First-principles data

Cs2LiRhBr6 (P-3m1) by r2SCAN+rVV10 -> formation energy -1.4 eV/atom
K<sub>2</sub>CuNbSe<sub>4</sub> (Fddd) by r2SCAN+rVV10 -> volume 28 Å³/atom
TlSc(SO<sub>4</sub>)<sub>2</sub> (P-3m1) by r2SCAN -> ion-clamped dielectric constant 2.84
Li<sub>4</sub>SnSb<sub>3</sub> (P4/mmm) by r2SCAN+rVV10 -> net magnetic moment μ 0.0 μB/atom